crystal & space group & theory & result \\
\hline
Fe3Co2Ga3 & R3m & r2SCAN & resistivity times mean free path along worst axis 19.6 ×10⁻¹⁶ Ω m²; spin polarisation of current 79 % \\
Tl5SbSe4Cl2 & Amm2 & r2SCAN+rVV10 & nearest neighbours (Sb–Se) 2.48 Å; nearest neighbours (Tl–Cl) 3.17 Å \\
LaYbSe3 & Cmcm & r2SCAN+rVV10 & permittivity at 633 nm (ε1) 7.4; permittivity at 633 nm (ε2) 1.4 \\
C20H18N2O8 & P-1 & r2SCAN+rVV10 & mean Bader basin volume (C) 9.4 Å³; mean Bader basin volume (H) 4.9 Å³; mean Bader basin volume (O) 16.7 Å³; mean Bader basin volume (N) 12.7 Å³ \\